Calculated properties

crystal	space group	functional	calculated electronic band gap [eV]
CuO	Cccm	r²SCANh	1.76